Computed values

HSE06-D3//r²SCAN+rVV10 predicts that MeCHO adsorbed on hydroxylated anatase TiO2(001), with 4.7 terminal OH per nm² (undissociated, 0.78 molecules/nm²) (remark: not checked against measurements; the real surface's reconstruction is left out; at best metastable, as a reacted form is lower in r2SCAN+rVV10) has an adsorption energy (negative if bound) of -0.66 eV. RPBE-D3//r²SCAN+rVV10 predicts that acetic acid adsorbed on bare Si0.5Ge0.5(100), with buckled dimers (p(2×2)) (undissociated, 0.82 molecules/nm²) (remark: the same calculation in r2SCAN+rVV10 missed its lab check; one random arrangement of the alloy) has an adsorption energy (negative if bound) of -0.91 eV. vdW-DF2 predicts that pyrrolidine adsorbed on bare Cu(111) (undissociated, 1.14 molecules/nm²) (remark: the same calculation in r2SCAN+rVV10 missed its lab check) has an adsorption energy (negative if bound) of -0.78 eV. r²SCAN+rVV10//rev-vdW-DF2 gives MoF₃(ads) on Mo₅Si₃(110) with Si termination (remark: the same calculation in rev-vdW-DF2 missed its lab check) an adsorption energy (negative if bound) of -3.35 eV and a formation energy (against Mo(s), HF(g) and H2(g)) of -2.21 eV. rev-vdW-DF2//r²SCAN+rVV10 predicts that EtCOOH adsorbed on amorphous Si3N4 with 4.3 NH2 and 4.3 NH per nm² (undissociated, 0.86 molecules/nm²) (remark: not checked against measurements; one small patch, and a learned potential made the glass; the surface is metastable, as it has a lower form) has an adsorption energy (negative if bound) of -0.97 eV. HSE06-D3//r²SCAN+rVV10 gives NF3 adsorbed on amorphous InGaZnO4 with 6.9 OH per nm² (coverage 0.86 per nm², intact) (remark: not checked against measurements; one small patch, and a learned potential made the glass; the surface is metastable, as it has a lower form; at best metastable, as a reacted form is lower in r2SCAN+rVV10) an adsorption energy (negative if bound) of -0.24 eV. RPBE-D3//r²SCAN+rVV10 predicts that MeCHO adsorbed on amorphous Al2O3 with 7.2 OH per nm² (undissociated, 0.90 molecules/nm²) (remark: not checked against measurements; one small patch, and a learned potential made the glass; the surface is metastable, as it has a lower form; at best metastable, as a reacted form is lower in r2SCAN+rVV10) has an adsorption energy (negative if bound) of -0.86 eV. r²SCAN+rVV10 gives SiH₂Cl₂ on GaN(0001) terminated by a 3:1 mix of OH and H₂O on the top Ga atoms (undissociated, 0.95 molecules/nm²) (remark: not checked against measurements; the slab has an unscreened polarization field; the surface is metastable, as it has a lower form; at best metastable, as a reacted form is lower in r2SCAN+rVV10; a bond of the surface opens) an adsorption energy (negative if bound) of -0.69 eV. rev-vdW-DF2//r²SCAN+rVV10 predicts that adsorbed atomic H on clean monoclinic ZrO₂(1̄11) (adsorbate density 0.75 nm^-2) (remark: not checked against measurements; a self-trapped state could be lower; the gap nearly closes, so it's sensitive to the cell and method) has an adsorption energy (negative if bound) of -1.54 eV and an adsorption energy (against half a free H2 molecule) of 0.89 eV. RPA@PBEsol//r²SCAN+rVV10 predicts that PH₃/Si(100)-(2×1) with OH and H on opposite ends of each dimer and every OH on the same side of the row (undissociated, 0.85 molecules/nm²) (remark: not checked against measurements) has an adsorption energy (negative if bound) of -0.24 eV. vdW-DF2 gives HfCp2Cl2 adsorbed on TiN(111), with a full layer of O in the places of the next N (undissociated, 1.08 molecules/nm²) (remark: not checked against measurements; an idealized termination; a bond of the surface opens) an adsorption energy (negative if bound) of -1.39 eV. rev-vdW-DF2//r²SCAN+rVV10 gives AlMe3 on H-terminated Ge(100)-(2×1) with one H per dimer atom (undissociated, 0.78 molecules/nm²) (remark: not checked against measurements; counts from the monomer, though the vapour can be largely dimers) an adsorption energy (negative if bound) of -0.51 eV. r²SCAN+rVV10 predicts that HCl adsorbed on fluorinated bixbyite In2O3(111), with 10.1 F per nm² (coverage 0.56 per nm², intact) (remark: not checked against measurements; one of several forms of this termination; at best metastable, as a reacted form is lower in r2SCAN+rVV10) has an adsorption energy (negative if bound) of -0.47 eV. r²SCAN+rVV10 gives the CF₃COOH adsorption complex on OH-covered amorphous SiO₂, with 4.1 OH groups/nm² (undissociated, 0.69 molecules/nm²) (remark: this method missed its lab check; one small patch, and a learned potential made the glass; the surface is metastable, as it has a lower form) an adsorption energy (negative if bound) of -1.03 eV. ωB97M-V//r²SCAN+rVV10 gives HBr adsorbed at the fluorinated (101̄0) face of wurtzite ZnO, 11.9 F per square nanometre (undissociated, 0.75 molecules/nm²) (remark: not checked against measurements; the surface is metastable, as it has a lower form; at best metastable, as a reacted form is lower in r2SCAN+rVV10) an adsorption energy (negative if bound) of -0.37 eV. r²SCAN+rVV10 predicts that phenol adsorbed on bare cubic TaN(100), distorted (coverage 0.65 per nm², intact) (remark: this method missed its lab check; the thin slab distorts; the surface is metastable, as it has a lower form) has an adsorption energy (negative if bound) of -2.19 eV.